DFT results

Within r²SCANh, GaAlSb2 [Pmm2] (remark: doubtful: it includes the strain energy of another functional's geometry) is found to have a configurational energy relative to the ordered P-4m2 structure containing 22% unlike pairs of 1.283 meV atom⁻¹.